the reaction IrO(acac)* → Ir(acac)* + O* on Ir(111), acac: acetylacetonate by r²SCAN+rVV10//rev-vdW-DF2 (remark: this method puts whole depositions too far uphill) -> reaction energy with each species adsorbed separately -0.17 eV
the reaction RuCp2* + O* → Ru(cyclo[CCHCHCHCH])(Cp)* + OH* on Ru(10-11) by rev-vdW-DF2 (remark: this method puts whole depositions too far uphill) -> reaction energy with each species adsorbed separately -2.41 eV
the reaction Al(CH3)* + H* → Al* + CH4* on Mo(110) by r²SCAN+rVV10//rev-vdW-DF2 (remark: this method puts whole depositions too far uphill) -> reaction energy with each species adsorbed separately 0.83 eV
reaction Cu(dmap)* → Cu(CH3N(CH3)CH2C(CH3)O)* + H* on Al-terminated θ-CuAl2(001), dmap: 1-dimethylamino-2-propoxide by rev-vdW-DF2 (remark: this method puts whole depositions too far uphill) -> reaction energy with each species adsorbed separately 0.52 eV
CCCC* → 2 C2* on Rh(211) by optB88-vdW//rev-vdW-DF2 (remark: not checked against measurements) -> reaction energy with each species adsorbed separately -0.75 eV
α-cristobalite SiO2(101) with single silanols (one OH per surface Si) at 4.9 per nm², reaction O-Hf(NEt2)3* → O-Hf(NHEt)(NEt2)2* + CH2=CH2 (alkene elimination; following O-H* + Hf(NEt2)4 → O-Hf(NEt2)3* + HNEt2; the grafted Hf is bonded to one O and one OH of the surface), 1.63 nm² cell by r²SCAN+rVV10 (remark: not checked against measurements) -> energy change of reaction, final state = separated products 1.25 eV, reaction energy including product desorption, at the best site found 0.86 eV, ΔE_rxn (adsorbed products, before desorption) 0.86 eV, product desorption energy 0.39 eV
H atom transfer from adsorbed CH2 to the Si-terminated (112) surface of tetragonal WSi2, leaving CH* by rev-vdW-DF2 (remark: not checked against measurements; the surface itself rearranges) -> reaction energy with each species adsorbed separately -0.35 eV
hydroxylated monoclinic ZrO2(-111) with 4.5 bridging OH nm⁻², reaction Zr(NMe2)4 → Zr(NMe2)3* + NMe2* (with further changes of bonds; Zr(NMe2)4 = tetrakis(dimethylamido)zirconium), 1.33 nm² cell by optB88-vdW//r²SCAN+rVV10 (remark: not checked against measurements; other bonds change too) -> reaction energy from the separated reactants to the adsorbed products -4.00 eV
hydrogenated amorphous SiC with 42 atomic percent hydrogen (simulated as Si40C44H60), reaction Si-Si + H2 → Si-H + H-Si of one molecule with one Si-Si bond, at one 2.29 Å bond picked for a low transition state, with the attacked Si bonded to 2 C and 2 Si, and the leaving Si to 1 H, 2 C and 1 Si at angles of 94°, 107° and 116° to the bond by rev-vdW-DF2 on r²SCAN+rVV10 geometries (remark: the same calculation in r2SCAN+rVV10 missed its lab check on reaction energies; the glass is a bond-switching model; other bonds change too) -> overall reaction energy from the free gas molecule and guest-free glass to the product (negative if downhill) 0.20 eV
bare Cu(111), reaction RuO4 → RuO3* + O* at a full inhibitor layer of hexafluoroacetylacetone (enol) (bound by Hhfac → C5HO2F6* + ½ H2; 2.7 per nm²), 1.48 nm² cell by rev-vdW-DF2//r²SCAN+rVV10 (remark: not checked against measurements; the inhibitors move aside, over an unknown barrier) -> reaction energy from the separated reactants to the adsorbed products -1.59 eV
GaN(0001), with three Cl for every four top Ga atoms, etch step *GaCl2 + *N + HF(g) + HF(g) → *GaCl2-F + *N-H + HF(g) (HF splitting its H-F bond over GaCl2 and N, with a second HF as the proton's relay), 1.05 nm² cell by r²SCAN+rVV10 (remark: not checked against measurements; other bonds change too; the polar slab has an unscreened field) -> best-site net reaction energy including product desorption, relative to the separated reactants 0.31 eV
pristine MgO(100), etch step *OH + *OH → *O + H2O(g) (H2O forming from OH and a neighbouring OH; once the site has reacted with 2 HF), 1.41 nm² cell by RPBE//r²SCAN+rVV10 (remark: not checked against measurements; may include halogens' moves to other cations; other bonds change too; the initial surface may have a lower form) -> reaction energy (to the separated products, at the best site found) 0.16 eV
TaI3* → TaI2* + I* on the N-terminated ε-TaN(10-11) surface by rev-vdW-DF2 (remark: this method puts whole depositions too far uphill) -> reaction energy with each species adsorbed separately -0.19 eV
surface reaction Ni(CH2CHCH2)* → Ni(CH2CHCH)* + H* on the Ni-terminated δ-Ni2Si(100) surface (axes b < a < c) by rev-vdW-DF2 (remark: this method puts whole depositions too far uphill) -> reaction energy with each species adsorbed separately 0.53 eV
loss of one I atom from adsorbed SiICH2CHCH2 to the surface, forming SiCH2CHCH2* and I*, on Si-terminated CoSi2(111) by optB88-vdW//rev-vdW-DF2 (remark: not checked against measurements) -> reaction energy with each species adsorbed separately -0.16 eV
elementary step *WCl5 + *AlH3Cl → *WHCl5 + *AlH2Cl on the W(110) surface by rev-vdW-DF2 (remark: this method puts whole depositions too far uphill; a pose with a barely broken bond is lower) -> reaction energy with each species adsorbed separately 1.06 eV